First-principles data

clean (110) surface of RuAl, surface Ru atom (bonded to 6 Al and 4 Ru, and to Al of the adsorbate; level with the adsorbate-free surface's top heavy atom) beside intact adsorbed AlMe2(OiPr), coverage 1.00 per nm²; PBEsol ΔSCF on r²SCAN+rVV10 geometries (remark: its lab check passed, but had no case like this; at best metastable, as a reacted form is lower); EB(Ru 3d5/2) − EB(substrate Ru 3d5/2) -0.15 eV